According to DFT-HSE06, AgPd2Zn in P4/mmm (started as Cmmm) has a transverse wave speed cT in a polycrystalline solid of 1.921 km s⁻¹ and a Debye temperature from elastic wave velocities of 259.6 K.
At the SevenNet-0 (machine-learned potential) level, PbMgSSe in R3m, no. 160 (R3m atomic arrangement with 25% mixed pairs) shows a transverse wave speed cT in a polycrystalline solid of 1.998 km s⁻¹ and a Debye temperature from elastic wave velocities of 231.7 K.
According to PET-OMat-S (machine-learned potential), RbCrVCl6 in P-31c, no. 163 has a transverse wave speed cT in a polycrystalline solid of 1.866 km s⁻¹ and a Debye temperature from elastic wave velocities of 202.6 K.
According to DFT-PBEsol, Ce2NOCl in P3m1 has a transverse wave speed cT in a polycrystalline solid of 2.558 km s⁻¹ and a Debye temperature from elastic wave velocities of 319.7 K.
According to DFT-PBEsol, ZrPdGe in P63mc, no. 186 has a transverse wave speed cT in a polycrystalline solid of 2.782 km s⁻¹ and a Debye temperature from elastic wave velocities of 358.1 K.
According to DFT-PBEsol, radium oxide (RaO) in P63/mmc, no. 194 has a transverse wave speed cT in a polycrystalline solid of 1.701 km s⁻¹ and a Debye temperature from elastic wave velocities of 203.0 K.
At the SG4 level, HgBe2Te3 in Imm2, no. 44 shows a transverse wave speed cT in a polycrystalline solid of 2.062 km s⁻¹ and a Debye temperature from elastic wave velocities of 232.9 K.
According to DFT (LDA), Ca2MgTe3 in Immm, no. 71 has a transverse wave speed cT in a polycrystalline solid of 2.437 km s⁻¹ and a Debye temperature from elastic wave velocities of 263.7 K.